We ran LDA on tetragonal FeCu2Zn4 (space group I4/mmm, #139) and found that its theoretical band-gap energy is 0.00 eV.
We ran SG4 on trigonal Nb4WMo (space group P-3m1, #164) and found that its theoretical band-gap energy is 0.00 eV.
We ran OFR2 on rhombohedral Zr5Si (space group R32, #155) (cell parameters taken from Ti5Si) and found that its theoretical band-gap energy is 0.00 eV.
We ran TASK on rock-salt lead(II) selenide (space group Fm-3m, #225) (under +4.5% shear between [110] and [001]) and found that its theoretical band-gap energy is 1.01 eV. Experiment gives unstrained PbSe (halite, Fm-3m) a band gap of 0.27 eV.